TiRu4Ge3 [Pmmm] by PBEsol+SOC => DOS near EF (about ±0.2 eV) 0.207 states/eV per atom
tetragonal CuUAs2 [P4/nmm] by DFT-LDA => DOS near EF (about ±0.2 eV) 1.811 states/eV per atom, DOS spin polarization near EF 79.10 %, maximum atom-resolved spin moment 1.795 μB